Simulation summary

ZnBe4S5 [I-4], temperature: 300 by Boltzmann equation in PET-MAD, on a structure that the potential relaxed and DFT didn't → relative coherence contribution to the lattice thermal conductivity at room temperature (BTE, machine-learned potential) 0.56 %, four-phonon scattering rate normalized to the total rate for heat-carrying phonons at room temperature (BTE with MLP force constants) 4.9 %, thermal-conductivity-weighted median phonon mean free path at room temperature from the BTE with a machine-learning interatomic potential 249.6 nm, 300 K lattice thermal conductivity (LTC) along a from the Peierls–Boltzmann equation using a machine-learned potential 30.03 W/m-K, BTE-calculated LTC along the b axis at room temperature using a machine-learning force field (MLFF) 30.03 W/m-K, lattice thermal conductivity along the c axis at room temperature (BTE, MLIP) 28.24 W/m-K
Li6Pd5As [P2/m] by phonons alone in r²SCAN, at 300 K → electron mean free path λ at room temperature (r2SCAN) 24.0 nm
AgIn3 [Pm-3m] by DFT (PBEsol) → ρ_calc 8.30 g/cm3, energy relative to competing phases 95 meV atom⁻¹, electronic density of states at the Fermi level N(EF) 0.46 per eV per atom
TaAlB4 [P6/mmm] by r²SCAN+rVV10, with independent particles → thin-film extinction coefficient (k) at λ = 193 nm 1.89, real part of the film's complex refractive index at 193 nm 2.50, absorber thickness for OD = 3 at λ = 193 nm 54 nm
Bi4Sc2In6Ga4O21 [Cm], (110) facet by DFT (r2SCAN) → surface energy γ 1.02 J/m^2
BiO2 [C2/c], temperature: 300, grain: 50 by r²SCAN+rVV10 → largest principal value of the r2SCAN BTE lattice thermal conductivity tensor at room temperature 6.41 W/m-K, lattice contribution to the thermal conductivity at room temperature (directional average, single isotope per element, r2SCAN + BTE) 4.88 W/m-K, four-phonon scattering rate of heat-carrying phonons normalized to their total rate at room temperature (Boltzmann equation, r2SCAN functional) 8.9 %, phonon mean free path at which the normalized cumulative κL reaches 0.5 (BTE with r2SCAN, T = 300 K) 19.4 nm, aa component of the lattice thermal conductivity tensor at room temperature (BTE with r2SCAN force constants) 5.57 W/m-K, component of the lattice thermal conductivity tensor along b at room temperature (DFT-r2SCAN, BTE) 4.29 W/m-K
LuHfIrPtSb2 [R3m] by r²SCAN+rVV10 → net magnetization 0.00 μB/atom
BaLa2MnS5 [I4/mcm], wavelength: 193 by hybrid DFT (HSE06) → refractive index n at 193 nm from the HSE06 band structure 2.33, birefringence Δn (λ = 193 nm, HSE06 bands) 0.328
MoHS [R3m] by DFT (r2SCAN) → bulk modulus K 45 GPa
BaGaSi5 [Pnma] by DFT (r2SCAN) → V/N 20.6 Å3/atom
Ta2NbRe2 [I4/mmm], (105) facet by DFT (r2SCAN) → workfunction 4.74 eV
Ca2Pr3As4Br [R-3m] by r²SCAN+rVV10 (remark: 4f moments left out) → net magnetization 0.00 μB/atom
ZrNb8 [P-31m], (11-20) surface by DFT (r2SCAN) → surface energy γ 2.27 J/m^2
LiMn4Ge3Te8 [P4mm] by DFT (r2SCAN) → net magnetization 0.00 μB/atom
Be2Si9S20 [P-42m], (100) facet by DFT (r2SCAN) → surface energy γ 0.14 J/m^2
KZnGa3P4 [P3m1] by DFT (PBEsol) → theoretical direct band gap 1.10 eV
Li2PdPt [P-6m2], spin-orbit: if heavy by Ziman's formula (on r²SCAN's electron-phonon coupling, with PBEsol's spin-orbit correction) → temperature coefficient of the phonon-limited resistivity at room temperature (r2SCAN, with any spin-orbit correction) 0.365 % per K
Li2Cu9NiGa4S16 [Pm] by DFT (r2SCAN) → bulk modulus K 76 GPa
CuMg3O4 [I4/mcm] by r²SCAN+U → bulk modulus K 168 GPa
CuBe [P213], (111) surface by DFT (r2SCAN) → surface energy γ 1.94 J/m^2
Nd3O4F [R-3m] by DFT (r2SCAN) → formation energy per atom -3.79 eV/atom
Gd2O3 [C2/m] by DFT (r2SCAN) → modulus of rigidity (G) 59 GPa, Young's modulus (Y) 156 GPa [expt.: Gd2O3 (Ia-3): Young's modulus = 124 GPa (293 K); Gd2O3 (monoclinic, C2/m): shear modulus = 58 GPa (polycrystal, 293 K, zero porosity, read from graph)]
ordered Mg0.5Hg0.5SnP2 [I-4] by hybrid DFT (HSE06) → theoretical direct band gap 1.35 eV
Sb2Te [P-3m1], (10-12) surface by r²SCAN+rVV10 → surface energy γ 0.40 J/m^2
LiAl3P2S2 [P-4m2] by DFT (r2SCAN) → theoretical direct band gap 2.47 eV
Si3F10 [P-1] by hybrid DFT (HSE06) → formation energy per atom -3.13 eV/atom
Ti3Ru2Ir3CuGe [R3m], element: Ge by a learned potential, harmonic, on a structure that the potential relaxed and DFT didn't → frequency of the softest zone-centre optic mode with a machine-learning interatomic potential (negative when imaginary) 93 cm⁻¹, maximum phonon frequency at Γ from a machine-learned interatomic potential (no NAC) 315 cm⁻¹, phonon ω_min over cell-doubling q (ML potential, < 0 if imaginary) 50 cm⁻¹, imaginary soft-mode frequency from an ML potential (most negative value, 0 if none) 0 cm⁻¹, highest phonon wavenumber calculated with a machine-learning force field 356 cm⁻¹, ⟨ωph⟩ (ML potential) 197 cm⁻¹
SrMo5O8 [P21/c], temperature: 900, bands: hse06, doping: 19 by Boltzmann transport at a constant relaxation time (r²SCAN's bands fitted to HSE06's, with spin-orbit coupling) → Seebeck coefficient at 900 K and an electron concentration of 10¹⁹ cm⁻³ in the constant relaxation time approximation -356 uV/K, m*_cond (10¹⁹ electrons/cm³, 900 K) 1.13 m_e, n-type complexity factor Nv*K* at 900 K and n = 10¹⁹ cm⁻³ 0.8, peak thermoelectric power factor (PF) for electrons at 900 K with a constant relaxation time of 10 fs 16.1 μW/(cm K²), maximum n-type power factor along the best axis at 900 K (τ = 10 fs) 25.1 μW/(cm K²), thermoelectric power factor (PF) anisotropy ratio, best/worst axis, with electron doping optimized for the best axis (T = 900 K) 9.0
KSiAsTe [Pca21] by DFT (r2SCAN) → maximum thickness-extensional electromechanical coupling k_t² 0.3 %, highest longitudinal piezoelectric charge constant 1.7 pC/N, maximum longitudinal piezoelectric stress coefficient 0.13 C/m², highest e31,f of a substrate-clamped film 0.08 C/m², piezoelectric voltage coefficient g33 along the direction of its maximum 23.2 mV m/N, (e31,f²/ε)_max 0.1 GPa
WTe3O12 [R-3], temperature: 300 by Boltzmann equation in PET-MAD, on a structure that the potential relaxed and DFT didn't → average lattice thermal conductivity at room temperature from the Boltzmann transport equation with a machine-learned potential 29.53 W/m-K, phonon thermal conductivity in the direction of highest conductivity at room temperature from Boltzmann transport calculations with an ML potential 35.40 W/m-K, lattice contribution to the thermal conductivity at room temperature, minimized over direction (Boltzmann equation, ML interatomic potential) 26.60 W/m-K, lattice thermal conductivity anisotropy ratio κ_max/κ_min at room temperature (BTE, machine-learned potential) 1.33, MLIP-BTE average κ_lat at room temperature with no isotope scattering 30.06 W/m-K, mean relative phonon linewidth at room temperature (BTE, machine-learning potential) 1.00 %
Y2VO5 [C2/c] by r²SCAN+U → ρ_calc 4.57 g/cm3, energy relative to competing phases 68 meV atom⁻¹
Ga4Sn [R-3m] by r²SCAN+rVV10 → bulk modulus K 60 GPa